Calculated properties

| crystal | case | functional | remark | energy of the transition state relative to the neutral passivated site alone and NH3 in the gas [eV] |
|---|---|---|---|---|
| a Si dangling bond (backed by three Si) near the interface of Al2O3 on Si(001) | 0.9 Å into the Si from interface 1, the upper (001) face of Si against Al2O3, total charge 0, reaction: Si-H + NH3 → Si-NH2 + H2 | HISS | one path at one site in one model; an end point may not be fully relaxed; more than one step, with one saddle converged; not checked against measurements | 1.91 |